Within DFT (r2SCAN), Sc5IrIn4 (P4/mmm) (-0.5% biaxial strain in the (001) plane) is found to have a reflectance at 589 nm of 50.67 %, a refractive index n (λ = 589 nm) of 3.211, a 589 nm extinction coefficient of 2.881, a refractive index n (λ = 193 nm) of 0.827 and a 193 nm extinction coefficient of 2.439.
tetragonal SrSnO3 (ε_[110] = -3.6%, uniaxial) was studied in hybrid DFT (HSE06), where its reflectance at 589 nm equals 9.422 %, its refractive index n (λ = 589 nm) equals 1.886, its 589 nm extinction coefficient equals 0.000, its refractive index n (λ = 193 nm) equals 2.099 and its 193 nm extinction coefficient equals 0.234.